Calculated properties

According to HSE06 hybrid DFT, wurtzite ZnS [P63mc] has a net magnetic moment of 0.00 μB/atom.
At the r2SCAN meta-GGA level, RhTl3 [Pnma] shows a volume of 24.0 Å³/atom.